Crystal  Symmetry  Theory  Result
Nb3CrB7  Cmcm  r²SCAN  mean Bader effective charge QB of Nb 1.40 e; mean Bader effective charge QB of Cr 0.85 e; mean Bader effective charge QB of B -0.72 e
Ti₂TaP₂  P4/mbm, tetragonal  r²SCAN  mean Bader effective charge QB of Ti 1.32 e; mean Bader effective charge QB of Ta 0.54 e; mean Bader effective charge QB of P -1.59 e